Simulation summary

With HISS+SOC, we obtain for Mg2ZnC3N6 [C2/m] (at 16 GPa) a computed E_g of 5.3 eV.
With DFT (LDA), we obtain for the sodium tantalum nitride NaTaN2 [I-42d, No. 122] a computed minimum direct band gap of 2.760 eV.